Calculated properties

| crystal | symmetry | system | method | remark | surface energy γ [J/m2] |
|---|---|---|---|---|---|
| NbCu2Zn3 | P4/mmm | (1 1 0)-oriented surface, film 6.0 angstroms in thickness | DFT (LDA) | doubtful: it includes the strain energy of another functional's geometry | 2.31 |
| Sr4IrPd | C2/c | (0 0 1)-oriented surface, film 12.8 angstroms in thickness | hybrid DFT (HSE06) | doubtful: it includes the strain energy of another functional's geometry | 0.39 |
| TiVO4 | P21/m | (0 1 0)-oriented surface, film 11.0 angstroms in thickness | mBEEF | doubtful: it includes the strain energy of another functional's geometry | 0.41 |
| Pt4Pd4Zn | I4/mmm | (110) surface, 17.4 Å film | WC | doubtful: it includes the strain energy of another functional's geometry | 1.94 |
| K2LiInAs2 | Cmce | (1 1 0)-oriented surface, film 9.9 angstroms in thickness | LAK | doubtful: it includes the strain energy of another functional's geometry | 0.49 |
| Ag2Cu3 | P4/mmm | (1 0 1)-oriented surface, film 8.3 angstroms in thickness | WC | doubtful: it includes the strain energy of another functional's geometry | 1.62 |
| Nb4C2SiGe | P-6m2 | (11-20)-oriented surface, film 8.0 angstroms in thickness | PET-OMAD-S (machine-learned potential) | - | 2.50 |
| MgHfSb | P4/nmm | (0 0 1)-oriented surface, film 7.3 angstroms in thickness | hybrid DFT (HSE06) | doubtful: it includes the strain energy of another functional's geometry | 0.60 |
| MgLa2Y | I-4m2 | (1 0 0)-oriented surface, film 4.9 angstroms in thickness | DFT (r2SCAN) | - | 0.75 |
| CdZn3S4 | R3m | (11-20)-oriented surface, film 7.7 angstroms in thickness | DFT (LDA) | doubtful: it includes the strain energy of another functional's geometry | 0.52 |
| HfZr4C4 | I4/m | (0 0 1)-oriented surface, film 9.3 angstroms in thickness | hybrid DFT (HSE06) | doubtful: it includes the strain energy of another functional's geometry | 1.76 |
| BaLaSi2 | Cmcm | (1 0 0)-oriented surface, film 9.1 angstroms in thickness | r²SCAN+rVV10 | doubtful: it includes the strain energy of another functional's geometry | 1.08 |
| MnCu2Ga | Fm-3m | (1 1 0)-oriented surface, film 6.2 angstroms in thickness | SevenNet-0 (machine-learned potential) | - | 1.10 |
| K2MnGeF6 | R-3 | (10-10)-oriented surface, film 5.2 angstroms in thickness | PBEsol+U | doubtful: it includes the strain energy of another functional's geometry | 0.36 |
| Cs2ThH2S4 | P-1 | (1 1 0)-oriented surface, film 9.8 angstroms in thickness | r²SCAN+SOC | doubtful: it includes the strain energy of another functional's geometry | 0.35 |
| Ga2NAs | R3m | (11-20)-oriented surface, film 3.6 angstroms in thickness | DFT (LDA) | doubtful: it includes the strain energy of another functional's geometry | 0.42 |